First-principles data

At the transition-state theory on rev-vdW-DF2//r²SCAN+rVV10 level, the reaction OH* + CF3C2H4SH → C3H4F3S* + H2O on methylated amorphous SiO<sub>2</sub> with 2.8 Si-CH<sub>3</sub>/nm² and 1.4 OH/nm² (model of SiOCH) (in-plane cell area 1.45 nm², pressure of the gas 10 Pa) (remark: not checked against measurements; one patch of a glass that a learned potential made; the slab may have a lower form) shows an Arrhenius activation energy of the gaseous product's desorption step, 250 °C of 0.21 eV and a base-10 logarithm of the product desorption rate constant in s⁻¹ at 250 °C of 12.3.